gaseous Ga(SiH3)⁻ (doublet, anion of: (silyl)gallium) was studied in ωB97X-D3(BJ), where its Ga-Si distance equals 2.545 Å. Within ωB97X-D3(BJ), the gas-phase silylation Ga(CH3)3 + Si2H6 → Ga(SiH3)(CH3)2 + SiH3CH3 is found to have a Ga-Si distance (new bond in the first product) of 2.40 Å, a Ga-Si Mayer bond order (new bond in the first product) of 0.92, a Hirshfeld charge on the Ga in the first product of 0.43 e, a Si-C distance (new bond in the second product) of 1.87 Å, a Si-C Mayer bond order (new bond in the second product) of 1.10 and a Hirshfeld charge on the Si in the second product of 0.31 e.